Computed values

At the DFT-r2SCAN level, the pure-edge Lomer dislocation with b = a/2⟨110⟩ in InP (indium phosphide) [No. 216] (Burgers vector 1/2⟨110⟩, line along ⟨110⟩, glide plane (001), core structure: 5/7 ring, dipole array with cores 21 Å apart) (remark: not checked against measurements; the crystal between the cell's cores is strongly sheared) shows a core energy (core radius b, mean of the In and P cores) of 0.244 eV/Å, a line energy (core and elastic parts, mean of the In and P cores) of 0.945 eV/Å, a prelogarithmic elastic factor of 0.450 eV/Å and an excess volume per unit length (mean of the In and P cores) of 1.9 Å³/Å.

At the DFT-r2SCAN level, the 90° Shockley partial in BN [F-43m] (Burgers vector 1/6⟨112⟩, line along ⟨110⟩, glide plane (111), lowest core structure found, dipole array with cores 12 Å apart) (remark: not checked against measurements; a split core, whose energy depends on the cell) shows a core energy (core radius b, mean of the B and N cores) of 1.037 eV/Å and a line energy (core, elastic and stacking fault parts, mean of the B and N cores) of 2.147 eV/Å.

At the DFT-r2SCAN level, the Lomer edge dislocation in BAs [F-43m] (Burgers vector 1/2⟨110⟩, line along ⟨110⟩, glide plane (001), core structure: 5/7 ring, dipole array with cores 16 Å apart) (remark: not checked against measurements; depends a little on where the elastic correction puts the line; the crystal between the cell's cores is strongly sheared) shows a core energy (core radius b, mean of the As and B cores) of 0.309 eV/Å.

According to DFT-PBEsol, the edge dislocation of the (0001)⟨11-20⟩ slip system in Ti (titanium) [No. 194] (Burgers vector 1/3⟨11-20⟩, line along ⟨1-100⟩, glide plane (0001), dipole array with cores 25 Å apart) (remark: not checked against measurements; includes a splitting whose width the cell sets) has a core energy (core radius b) of 0.267 eV/Å.

According to DFT-r2SCAN, the Frank partial at the edge of an interstitial-type faulted loop in GaAs (gallium arsenide) [No. 216] (Burgers vector 1/3⟨111⟩, line along ⟨110⟩, fault plane (111), core structure: 5/7 ring, with every atom fourfold, dipole array with cores 20 Å apart) (remark: not checked against measurements; the cell has little or no gap, so it may not be converged) has a core energy (core radius b, mean of the As and Ga cores) of 0.826 eV/Å and a line energy (core, elastic and stacking fault parts, mean of the As and Ga cores) of 1.063 eV/Å.

According to DFT-r2SCAN, the pure-edge Lomer dislocation with b = a/2⟨110⟩ in Si (silicon) [No. 227] (Burgers vector 1/2⟨110⟩, line along ⟨110⟩, glide plane (001), core structure: 5/7 ring, dipole array with cores 19 Å apart) (remark: not checked against measurements; depends a little on where the elastic correction puts the line; the crystal between the cell's cores is strongly sheared) has a core energy (core radius b) of 0.137 eV/Å.

According to DFT-r2SCAN, the Shockley partial with its Burgers vector at 90° to the dislocation line in GaP (gallium phosphide) [No. 216] (Burgers vector 1/6⟨112⟩, line along ⟨110⟩, glide plane (111), core structure: glide set, with the double-period reconstruction, dipole array with cores 19 Å apart) (remark: not checked against measurements) has a core energy (core radius b, mean of the Ga and P cores) of 0.222 eV/Å, a line energy (core, elastic and stacking fault parts, mean of the Ga and P cores) of 0.631 eV/Å, a prelogarithmic elastic factor of 0.186 eV/Å and an excess volume per unit length (mean of the Ga and P cores) of 0.5 Å³/Å.

According to RPBE, the 1/2⟨111⟩ pure edge dislocation in Fe (iron) [No. 229] (Burgers vector 1/2⟨111⟩, line along ⟨112⟩, glide plane (110), dipole array with cores 22 Å apart) (remark: not checked against measurements) has a core energy (core radius b) of 0.323 eV/Å, a line energy (core and elastic parts) of 0.974 eV/Å, a prelogarithmic elastic factor of 0.332 eV/Å and an excess volume per unit length of 5.1 Å³/Å.

According to DFT-r2SCAN, the basal 90° Shockley partial in SiC [P63mc] (4H polytype, Burgers vector 1/3⟨1-100⟩, line along ⟨11-20⟩, glide plane (0001), core structure: glide set, with the single-period reconstruction, dipole array with cores 19 Å apart) (remark: not checked against measurements) has a core energy (core radius b, mean of the C and Si cores) of 0.656 eV/Å, a line energy (core, elastic and stacking fault parts, mean of the C and Si cores) of 1.469 eV/Å, a prelogarithmic elastic factor of 0.374 eV/Å and an excess volume per unit length (mean of the C and Si cores) of 0.4 Å³/Å.

At the DFT-r2SCAN level, the perfect screw dislocation on the (0001) basal plane of AlN (aluminum nitride) [No. 186] (Burgers vector 1/3⟨11-20⟩, line along ⟨11-20⟩, core structure: glide set, reconstructed with a double period, dipole array with cores 15 Å apart) (remark: not checked against measurements) shows a core energy (core radius b) of 1.388 eV/Å, a line energy (core and elastic parts) of 2.018 eV/Å, a prelogarithmic elastic factor of 0.620 eV/Å and an excess volume per unit length of 2.0 Å³/Å.

According to DFT-r2SCAN, the Shockley partial with its Burgers vector at 90° to the dislocation line in InAs (indium arsenide) [No. 216] (Burgers vector 1/6⟨112⟩, line along ⟨110⟩, glide plane (111), core structure: glide set, with the double-period reconstruction, dipole array with cores 21 Å apart) (remark: not checked against measurements; a filled level lies in the conduction band, which a lone core would probably empty) has a core energy (core radius b, mean of the As and In cores) of 0.164 eV/Å and a line energy (core, elastic and stacking fault parts, mean of the As and In cores) of 0.437 eV/Å.

At the DFT-r2SCAN level, the 90° Shockley partial in Ge [Fd-3m] (Burgers vector 1/6⟨112⟩, line along ⟨110⟩, glide plane (111), core structure: glide set, with the double-period reconstruction, dipole array with cores 20 Å apart) (remark: not checked against measurements) shows a core energy (core radius b) of 0.058 eV/Å, a line energy (core, elastic and stacking fault parts) of 0.482 eV/Å, a prelogarithmic elastic factor of 0.182 eV/Å and an excess volume per unit length of 0.9 Å³/Å.

At the DFT-r2SCAN level, the Shockley partial with its Burgers vector at 90° to the dislocation line in ZnSe (zinc selenide) [No. 216] (Burgers vector 1/6⟨112⟩, line along ⟨110⟩, glide plane (111), core structure: glide set, unreconstructed, dipole array with cores 19 Å apart) (remark: not checked against measurements) shows a core energy (core radius b, mean of the Se and Zn cores) of 0.267 eV/Å, a line energy (core, elastic and stacking fault parts, mean of the Se and Zn cores) of 0.513 eV/Å, a prelogarithmic elastic factor of 0.116 eV/Å and an excess volume per unit length (mean of the Se and Zn cores) of 1.6 Å³/Å.

According to DFT-r2SCAN, the 30° Shockley partial in GaSb [F-43m] (Burgers vector 1/6⟨112⟩, line along ⟨110⟩, glide plane (111), core structure: glide set, with its core atoms paired along the line, dipole array with cores 21 Å apart) (remark: not checked against measurements) has a core energy (core radius b, mean of the Ga and Sb cores) of 0.093 eV/Å, a line energy (core, elastic and stacking fault parts, mean of the Ga and Sb cores) of 0.316 eV/Å, a prelogarithmic elastic factor of 0.112 eV/Å and an excess volume per unit length (mean of the Ga and Sb cores) of 2.0 Å³/Å.

At the DFT-r2SCAN level, the Frank–Shockley partial in InN [P63mc] (Burgers vector 1/6⟨2-203⟩, line along ⟨11-20⟩, fault plane (0001), lowest core structure found, dipole array with cores 15 Å apart) (remark: not checked against measurements; the cell has little or no gap, so it may not be converged) shows a core energy (core radius b, mean of the In and N cores) of 0.866 eV/Å and a line energy (core, elastic and stacking fault parts, mean of the In and N cores) of 1.349 eV/Å.

At the DFT-PBEsol level, the 1/2⟨110⟩ dislocation with an angle of 60° between its Burgers vector and line direction in Rh (rhodium) [No. 225] (Burgers vector 1/2⟨110⟩, line along ⟨110⟩, glide plane (111), dipole array with cores 24 Å apart) (remark: not checked against measurements; includes a splitting whose width the cell sets) shows a core energy (core radius b) of 0.237 eV/Å.

According to DFT-PBEsol, the edge dislocation with b = 1/3⟨11-20⟩ and a prismatic glide plane in Ru (ruthenium) [No. 194] (Burgers vector 1/3⟨11-20⟩, line along [0001], glide plane (1-100), dipole array with cores 21 Å apart) (remark: not checked against measurements; includes a splitting whose width the cell sets) has a core energy (core radius b) of 0.561 eV/Å.

According to DFT-r2SCAN, the 90° Shockley partial in CdTe [F-43m] (Burgers vector 1/6⟨112⟩, line along ⟨110⟩, glide plane (111), lowest core structure found, dipole array with cores 21 Å apart) (remark: not checked against measurements; the cell has little or no gap, so it may not be converged; a split core, whose energy depends on the cell) has a core energy (core radius b, mean of the Cd and Te cores) of 0.179 eV/Å and a line energy (core, elastic and stacking fault parts, mean of the Cd and Te cores) of 0.341 eV/Å.

According to DFT-r2SCAN, the intrinsic Frank partial in AlSb (aluminum antimonide) [No. 216] (Burgers vector 1/3⟨111⟩, line along ⟨110⟩, fault plane (111), lowest core structure found, dipole array with cores 18 Å apart) (remark: not checked against measurements; a split core, whose energy depends on the cell) has a core energy (core radius b, mean of the Al and Sb cores) of 0.588 eV/Å and a line energy (core, elastic and stacking fault parts, mean of the Al and Sb cores) of 0.762 eV/Å.

According to DFT-r2SCAN, the a-type threading dislocation in GaN (gallium nitride) [No. 186] (Burgers vector 1/3⟨11-20⟩, line along [0001], glide plane (1-100), core structure: 5/7 ring, dipole array with cores 17 Å apart) (remark: not checked against measurements) has a core energy (core radius b) of 0.952 eV/Å, a line energy (core and elastic parts) of 2.301 eV/Å, a prelogarithmic elastic factor of 0.793 eV/Å and an excess volume per unit length of 1.7 Å³/Å.

According to DFT-r2SCAN, the perfect dislocation of pure screw character in ZnS (zinc sulfide) [No. 216] (Burgers vector 1/2⟨110⟩, line along ⟨110⟩, core structure: shuffle set, in the middle of a six-membered ring, dipole array with cores 19 Å apart) (remark: not checked against measurements) has a core energy (core radius b) of 0.340 eV/Å, a line energy (core and elastic parts) of 0.608 eV/Å, a prelogarithmic elastic factor of 0.237 eV/Å and an excess volume per unit length of 0.4 Å³/Å.